Simulation summary

compound & space group & case & theory & remark & result & experiment \\
\hline
scheelite-type MoO$_{4}$Sr & I4$_{1}$/a, No. 88 & - & hybrid DFT (HSE06) & - & theoretical lowest direct bandgap 5.41 eV; ρ$_{calc}$ 4.65 g/cc; energy relative to the most stable decomposition products -267 meV per atom & density 4.662 g/cm³ (scheelite) \\
Ag$_{16}$Ge$_{8}$Hg$_{7}$NbS$_{32}$ & P1, No. 1 & - & DFT (r2SCAN) & the magnetic order is undecided & maximum atomic magnetic moment μ$_{max}$ 0.59 μB; μ_0M_s 0.01 T; E(lowest non-FM order) − E(FM) 0.0 meV per magnetic atom & - \\
(110)-oriented Pb$_{3}$S$_{4}$Sr surface & Cmmm, No. 65 & - & r²SCAN+rVV10 & - & surface energy per unit area 0.49 J/m² & - \\
GaNbO4 & C2/m & - & DFT (r2SCAN) & - & magnetic moment per atom 0.00 Bohr magnetons per atom & - \\
Ba7In3O2 & I4/mmm & (001) surface & DFT (r2SCAN) & - & work function 2.64 eV & - \\
Ag$_{4}$LaMg$_{2}$ & I4/mmm, No. 139 & neutral V$_{\mathrm{La}}$, La-rich & DFT (r2SCAN) & - & defect formation energy 3.01 eV & - \\
GeSe$_{4}$Sr$_{2}$ & P2$_{1}$/m, No. 11 & - & r²SCAN+rVV10 & - & formation enthalpy -1.50 eV/atom & - \\
CaP$_{2}$Zn$_{2}$ & P$\bar{3}$m1, No. 164 & - & hybrid DFT (HSE06) & - & theoretical lowest direct bandgap 1.97 eV & - \\